| formula | space group | theory | result |
|---|---|---|---|
| Mg4Pt2GaSn | P-6m2 | mBEEF | formation energy -0.7 eV/atom |
| Pd2F5 | C2/c | hybrid DFT (HSE06) | calculated band gap 0.0 eV |